At the r2SCAN+U level, KCu2H3Se2O10 [C2/m] shows a saturation magnetization of 0.11 T. According to r2SCAN+rVV10 shifted to the HSE06 gap, trigonal CsRb3K2As2 [P3m1, #156] has a calculated absorption onset relative to the band gap of 0.32 eV, a photon energy at which the direct absorption coefficient reaches 10 μm⁻¹ of 1.79 eV, a direct contribution to the absorption coefficient at 589 nm of 34 per μm and an ideal solar cell efficiency for a 0.5 μm thick absorber with direct absorption only of 14.0 %. At the r²SCAN level, tin-119 Mössbauer spectra of hexagonal ThRhSn [P-62m, #189] shows a δIS (Sn, rel. to CaSnO3 or SnO2) of 1.71 mm/s, a quadrupole splitting ΔEQ of Sn of -0.69 mm/s, a Vzz at the Sn nucleus of 8.24 ×10²¹ V/m² and a Sn quadrupolar asymmetry parameter ηQ of 0.28. At the r²SCAN level, hexagonal Mg2Cu3Al [P63/mmc, #194] shows a volume-normalized absorption cross section of a small nanosphere in water (400–700 nm) of 13 μm²/μm³ and a volume-normalized absorption cross section of a small nanosphere in water (700–1350 nm) of 3.7 μm²/μm³.